Sn9Se16Cl2 [R3m, #160], well-separated dopants | PBE+D3(BJ) (remark: doubtful) | E_int of the pair (< 0 for attraction) -0.037 eV
Si8Ge7S [Cm, #8], close dopant pair | GFN1-xTB (tight binding) (remark: doubtful: the reference from which the result counts may be unsound) | E_int of the pair (< 0 for attraction) 0.640 eV
Mg8O7N [Fmmm], close pair | SCAN (remark: doubtful: it includes the strain energy of another functional's geometry) | E_int of the pair (< 0 for attraction) -0.756 eV
Zn7InS8 [Cm], close pair | PBEsol (remark: doubtful) | E_int of the pair (< 0 for attraction) -0.441 eV
Ge3Si3SeN7 [R3, #146], close dopant pair | PBE (remark: doubtful: it includes the strain energy of another functional's geometry) | E_int of the pair (< 0 for attraction) -2.688 eV
Al7SnTe2Se2S4 [P3m1], close pair | PET-OMAD-S+D3(BJ) (machine-learned potential) | E_int of the pair (< 0 for attraction) 1.117 eV
Zn9Hg9P2S16 [Cm, #8], mid pair | r2SCAN+SOC (remark: doubtful: it includes the strain energy of another functional's geometry) | E_int of the pair (< 0 for attraction) -0.245 eV
BC15, sheet, close dopant pair | PBEsol (remark: doubtful: the k-mesh, or the interpolation on it, may be too coarse) | E_int of the pair (< 0 for attraction) 0.852 eV
In2Ga9GeAs12 [P3m1], middle pair | revPBE+D3(BJ) (remark: doubtful: it includes the strain energy of another functional's geometry) | E_int of the pair (< 0 for attraction) 0.145 eV
In8O11N [P1], far pair | r²SCAN (remark: doubtful: the cells may differ in a second way, such as a distortion that only some of them made, so their differences needn't come from the stated change) | E_int of the pair (< 0 for attraction) 0.192 eV
ordered BSi6.5Sn7.5 [Cm, #8], close dopant pair | PBEsol (remark: doubtful: it includes the strain energy of another functional's geometry) | E_int of the pair (< 0 for attraction) 0.271 eV
Mg2Cd4Zn4TeS9 [Cm], close pair | PET-OMAD-S (machine-learned potential) (remark: doubtful: the cells may differ in a second way, such as a distortion that only some of them made, so their differences needn't come from the stated change) | E_int of the pair (< 0 for attraction) -0.943 eV
Pt2Ni18Mg3B6 [Fmm2, #42], mid pair | PBE (remark: doubtful: it includes the strain energy of another functional's geometry) | E_int of the pair (< 0 for attraction) -0.066 eV
Sr6Si4Sb7Se [P1, #1], well-separated dopants | PET-OMat-S (machine-learned potential) | E_int of the pair (< 0 for attraction) 0.172 eV
Ga2Sc6CN7 [Cm, #8], well-separated dopants | r²SCAN (remark: doubtful) | E_int of the pair (< 0 for attraction) 0.525 eV
Mg9Te8S [Cm, #8], close dopant pair | PET-MAD-S 1.6 (machine-learned potential) | E_int of the pair (< 0 for attraction) -0.011 eV